Compound & Symmetry & Theory & Mass per unit volume [g/cc] & Energy relative to competing phases [meV atom⁻¹] & Cohesion energy [eV per atom] & DOS at the Fermi level [per eV per atom] \\
\hline
Ni$_{2}$Fe$_{5}$ & #139 & r²SCAN & 8.21 & 46 & 4.69 & 0.83 \\
TiZrSi$_{2}$ & #26 & r²SCAN & 4.97 & 43 & 5.77 & 0.25 \\